{"compound": "GdLi₂Au₃", "space_group": "P4/mmm, #123", "method": "SevenNet-l3i5 (machine-learned potential)", "G_H [GPa]": 19.24, "VRH Young's modulus [GPa]": 51.96, "elastic tensor component C11 [GPa]": 63.72, "elastic tensor component C12 [GPa]": 43.36, "elastic tensor component C13 [GPa]": 59.11, "elastic tensor component C33 [GPa]": 115.6}
{"compound": "Ba₅Sb₂OSe", "space_group": "P4/mmm, #123", "method": "SevenNet-0 (machine-learned potential)", "G_H [GPa]": 14.22, "VRH Young's modulus [GPa]": 36.62, "elastic tensor component C11 [GPa]": 50.99, "elastic tensor component C12 [GPa]": 21.15, "elastic tensor component C13 [GPa]": 18.22, "elastic tensor component C33 [GPa]": 42.56}
{"compound": "CaClI", "space_group": "C2/m, #12", "method": "r2SCAN+D3(BJ)", "G_H [GPa]": 5.43, "VRH Young's modulus [GPa]": 14.54, "Voigt-Reuss-Hill Poisson ratio ν_VRH": 0.339}
{"compound": "CoNi₃", "space_group": "Pmmn, #59", "method": "SevenNet-l3i5 (machine-learned potential)", "G_H [GPa]": 91.72, "VRH Young's modulus [GPa]": 241.3, "Voigt-Reuss-Hill Poisson ratio ν_VRH": 0.316, "longitudinal wave speed c_L in a polycrystal [km/s]": 6.155, "v_t (polycrystal) [km/s]": 3.195, "Debye temperature from elastic constants [K]": 480.8}
{"compound": "Rh₄Ru₅", "space_group": "I4/mmm, #139", "method": "PET-OMat-S (machine-learned potential)", "G_H [GPa]": 170.7, "VRH Young's modulus [GPa]": 423.7, "elastic tensor component C11 [GPa]": 530.0, "elastic tensor component C12 [GPa]": 92.06, "elastic tensor component C13 [GPa]": 195.7, "elastic tensor component C33 [GPa]": 432.4}
{"compound": "Ti₄FeCu₃", "space_group": "P4/mmm, #123", "method": "SevenNet-0 (machine-learned potential)", "remark": "doubtful: it relaxed to a cell whose proportions differ from the given one's by over 8%", "G_H [GPa]": 22.07, "VRH Young's modulus [GPa]": 62.18, "elastic tensor component C11 [GPa]": 145.2, "elastic tensor component C12 [GPa]": 116.1, "elastic tensor component C13 [GPa]": 104.3, "elastic tensor component C33 [GPa]": 111.3}
{"compound": "Ga6IrTeSe", "space_group": "P-62c", "method": "PET-MAD-S 1.6 (machine-learned potential)", "G_H [GPa]": 16.58, "VRH Young's modulus [GPa]": 46.09, "elastic tensor component C11 [GPa]": 89.34, "elastic tensor component C12 [GPa]": 72.59, "elastic tensor component C13 [GPa]": 47.96, "elastic tensor component C33 [GPa]": 114.5}
{"compound": "HfPd₆Ag", "space_group": "Cmmm, #65", "system": "Cmmm site ordering", "method": "PET-OMat-S (machine-learned potential)", "G_H [GPa]": 53.31, "VRH Young's modulus [GPa]": 143.4, "highest zone-center phonon frequency of the computed cell [cm-1]": 198.3, "ΔE vs. P4/mmm order [meV atom⁻¹]": 14.74, "Voigt-Reuss-Hill Poisson ratio ν_VRH": 0.345, "longitudinal wave speed c_L in a polycrystal [km/s]": 4.334}
{"compound": "NbW2CoAl2", "space_group": "Pmma", "method": "SevenNet-0 (machine-learned potential)", "remark": "doubtful: it relaxed to a cell whose proportions differ from the given one's by over 8%", "G_H [GPa]": 49.32, "VRH Young's modulus [GPa]": 137.1, "Voigt-Reuss-Hill Poisson ratio ν_VRH": 0.390, "longitudinal wave speed c_L in a polycrystal [km/s]": 5.093, "v_t (polycrystal) [km/s]": 2.163, "Debye temperature from elastic constants [K]": 294.8}
{"compound": "Ti₂TaNi", "space_group": "P4/mmm, #123", "method": "MACE-MPA-0 (machine-learned potential)", "remark": "doubtful: it relaxed to a cell whose proportions differ from the given one's by over 8%", "G_H [GPa]": 36.46, "VRH Young's modulus [GPa]": 101.3, "elastic tensor component C11 [GPa]": 193.7, "elastic tensor component C12 [GPa]": 133.9, "elastic tensor component C13 [GPa]": 135.6, "elastic tensor component C33 [GPa]": 179.6}
{"compound": "Ba3Mo2O9", "space_group": "R-3m", "method": "PET-OMat-S (machine-learned potential)", "G_H [GPa]": 46.97, "VRH Young's modulus [GPa]": 119.2, "elastic tensor component C11 [GPa]": 182.8, "elastic tensor component C12 [GPa]": 59.57, "elastic tensor component C13 [GPa]": 44.50, "elastic tensor component C33 [GPa]": 128.5}
{"compound": "WPt₆Zn", "space_group": "P4/mmm, #123", "method": "SevenNet-0 (machine-learned potential)", "G_H [GPa]": 50.01, "VRH Young's modulus [GPa]": 139.1, "elastic tensor component C11 [GPa]": 257.6, "elastic tensor component C12 [GPa]": 191.1, "elastic tensor component C13 [GPa]": 193.8, "elastic tensor component C33 [GPa]": 242.9}
{"compound": "Ag₂ZnSiSe₂Te₂", "space_group": "C2, #5", "method": "PBEsol", "G_H [GPa]": 17.06, "VRH Young's modulus [GPa]": 46.30, "Voigt-Reuss-Hill Poisson ratio ν_VRH": 0.357, "longitudinal wave speed c_L in a polycrystal [km/s]": 3.656, "v_t (polycrystal) [km/s]": 1.724}
{"compound": "ScAgO₂", "space_group": "P6₃/mmc, #194", "system": "lattice fixed to that of LuAgO₂", "method": "PET-MAD-S 1.6 (machine-learned potential)", "G_H [GPa]": 41.08, "VRH Young's modulus [GPa]": 104.9, "elastic tensor component C11 [GPa]": 140.9, "elastic tensor component C12 [GPa]": 28.92, "elastic tensor component C13 [GPa]": 38.56, "elastic tensor component C33 [GPa]": 229.2}
{"compound": "Mg₂HgBeTe₄", "space_group": "P3m1, #156", "method": "SevenNet-0 (machine-learned potential)", "G_H [GPa]": 13.02, "VRH Young's modulus [GPa]": 35.32, "elastic tensor component C11 [GPa]": 57.90, "elastic tensor component C12 [GPa]": 33.31, "elastic tensor component C13 [GPa]": 28.78, "elastic tensor component C33 [GPa]": 74.06}
{"compound": "W4PtGaS8", "space_group": "F-43m", "method": "r2SCAN", "G_H [GPa]": 15.63, "VRH Young's modulus [GPa]": 45.17, "elastic tensor component C11 [GPa]": 142.4, "elastic tensor component C12 [GPa]": 133.1, "elastic tensor component C44 [GPa]": 33.00, "Voigt-Reuss-Hill Poisson ratio ν_VRH": 0.445}
{"compound": "Ga₂Al₄AsBi₅", "space_group": "P3m1, #156", "method": "PBEsol", "G_H [GPa]": 21.86, "VRH Young's modulus [GPa]": 56.54, "elastic tensor component C11 [GPa]": 77.59, "elastic tensor component C12 [GPa]": 32.93, "elastic tensor component C13 [GPa]": 26.27, "elastic tensor component C33 [GPa]": 84.34}
{"compound": "MnRh₂Pd₆", "space_group": "C2/m, #12", "method": "SevenNet-0 (machine-learned potential)", "remark": "not the ground state", "G_H [GPa]": 46.46, "VRH Young's modulus [GPa]": 126.7, "Voigt-Reuss-Hill Poisson ratio ν_VRH": 0.364, "longitudinal wave speed c_L in a polycrystal [km/s]": 4.424, "v_t (polycrystal) [km/s]": 2.047, "Debye temperature from elastic constants [K]": 278.6}
{"compound": "Ba2LaBiO6", "space_group": "C2/m", "method": "SevenNet-0 (machine-learned potential)", "G_H [GPa]": 38.81, "VRH Young's modulus [GPa]": 103.3, "Voigt-Reuss-Hill Poisson ratio ν_VRH": 0.330, "longitudinal wave speed c_L in a polycrystal [km/s]": 4.751, "v_t (polycrystal) [km/s]": 2.392, "Debye temperature from elastic constants [K]": 307.1}
{"compound": "NaAlSe₂", "space_group": "I4/mcm, #140", "method": "PET-MAD-S 1.6 (machine-learned potential)", "G_H [GPa]": 14.73, "VRH Young's modulus [GPa]": 38.35, "elastic tensor component C11 [GPa]": 38.57, "elastic tensor component C12 [GPa]": 32.15, "elastic tensor component C13 [GPa]": 11.16, "elastic tensor component C33 [GPa]": 116.3}
{"compound": "SbGa₄NAs₄", "space_group": "R3m, #160", "method": "PET-MAD-S 1.6 (machine-learned potential)", "G_H [GPa]": 31.59, "VRH Young's modulus [GPa]": 81.83, "elastic tensor component C11 [GPa]": 117.1, "elastic tensor component C12 [GPa]": 60.76, "elastic tensor component C13 [GPa]": 32.56, "elastic tensor component C33 [GPa]": 116.4}
{"compound": "Ni₂RhAl₅", "space_group": "P2, #3", "method": "SevenNet-l3i5 (machine-learned potential)", "G_H [GPa]": 44.26, "VRH Young's modulus [GPa]": 120.7, "Voigt-Reuss-Hill Poisson ratio ν_VRH": 0.363, "longitudinal wave speed c_L in a polycrystal [km/s]": 6.159, "v_t (polycrystal) [km/s]": 2.857, "Debye temperature from elastic constants [K]": 401.4}
{"compound": "Ir₂AuCu₂₁", "space_group": "P2/m, #10", "method": "PET-OMat-S (machine-learned potential)", "G_H [GPa]": 48.84, "VRH Young's modulus [GPa]": 132.4, "Voigt-Reuss-Hill Poisson ratio ν_VRH": 0.355, "longitudinal wave speed c_L in a polycrystal [km/s]": 4.509, "v_t (polycrystal) [km/s]": 2.137, "Debye temperature from elastic constants [K]": 309.3}
{"compound": "Ag4IrNiAl6", "space_group": "P4mm", "method": "SevenNet-l3i5 (machine-learned potential)", "G_H [GPa]": 16.44, "VRH Young's modulus [GPa]": 46.97, "elastic tensor component C11 [GPa]": 152.6, "elastic tensor component C12 [GPa]": 120.4, "elastic tensor component C13 [GPa]": 89.02, "elastic tensor component C33 [GPa]": 113.5}